DFT results

Within PBEsol+D3(BJ), an antimony substitutional on selenium (Sb_Se) in Bi2Te2Se (space group R-3m) (with 25% antimony and -1% equibiaxial strain parallel to (0001) in the ordered crystal's frame) is found to have a theoretical electronic gap between occupied and empty levels of 0.000 eV. Within PBEsol, a sulfur substitutional on nitrogen (S_N) in Ga2NP (space group P-4m2) (1 out of 8) is found to have a theoretical electronic gap between occupied and empty levels of 0.000 eV. A neutral In vacancy (site 1 of 2) in In2ScN3 (space group Cmc21) (24-atom cell) was studied in HSEsol, where its theoretical electronic gap between occupied and empty levels equals 0.829 eV, its net spin magnetization integrated over the cell equals 3 Bohr magnetons and its maximum spin magnetic moment on a single atom equals 0.707 Bohr magnetons. BiZnCaF (space group P4/nmm) was studied in PBEsol, where its theoretical electronic gap between occupied and empty levels equals 0.183 eV. Within PBEsol, a neutral ruthenium monovacancy (V_Ru) (next to 6 Ge, 6 Ru and 1 Si) in Ru4Ge3Si (space group R3) (calculated in a cell of 32 atoms) is found to have a theoretical electronic gap between occupied and empty levels of 0.000 eV. A neutral O interstitial in Al2NP (space group P3m1) (under -2% of biaxial strain in the (0001) plane (on the ordered crystal's own axes), 36-atom cell) was studied in HSE06, where its theoretical electronic gap between occupied and empty levels equals 0.192 eV. Within LDA, a neutral arsenic monovacancy (V_As) (site 3 of 3) in Al2AsSb (space group P3m1) (calculated in a cell of 48 atoms) is found to have a theoretical electronic gap between occupied and empty levels of 0.000 eV. laitakarite (Bi4Se3) was studied in r²SCAN+rVV10, where its theoretical electronic gap between occupied and empty levels equals 0.062 eV. An arsenic substitutional on phosphorus (As_P) in PbTlPS4 (space group Pnma) (1 out of 4) was studied in PBE, where its theoretical electronic gap between occupied and empty levels equals 1.534 eV. A neutral selenium monovacancy (V_Se) (next to 1 Sn and 2 Zr) in a sheet of SnTiZrSe6 (calculated in a cell of 27 atoms) was studied in PBEsol, where its theoretical electronic gap between occupied and empty levels equals 0.000 eV. An antimony substitutional on selenium (Sb_Se) (site 3 of 3) in TeSe5 (space group C2) (x_Sb = 5%) was studied in PBE+D3(BJ), where its theoretical electronic gap between occupied and empty levels equals 0.000 eV. A platinum substitutional on palladium (Pt_Pd) in PdTe2 (space group Pa-3) (1 out of 8) was studied in WC (remark: doubtful), where its theoretical electronic gap between occupied and empty levels equals 0.072 eV. Within vdW-DF-cx, the neutral tin self-interstitial (Sn_i) in NaCl-type SnSe (calculated in a cell of 32 atoms) is found to have a theoretical electronic gap between occupied and empty levels of 0.000 eV. A neutral indium monovacancy (V_In) (site 2 of 5) in In5PAs4 (space group Cm) (calculated in a cell of 30 atoms) was studied in HSEsol, where its theoretical electronic gap between occupied and empty levels equals 0.000 eV. Within HSE06, a germanium substitutional on aluminum (Ge_Al) (site 1 of 4) in Al4TeSeS2 (space group P3m1) (1 out of 16) is found to have a theoretical electronic gap between occupied and empty levels of 0.000 eV. A bismuth substitutional on molybdenum (Bi_Mo) (site 3 of 3) in Mo3WSeTe7 (space group P3m1) (x_Bi = 16.7%) was studied in r²SCAN+rVV10, where its theoretical electronic gap between occupied and empty levels equals 0.000 eV.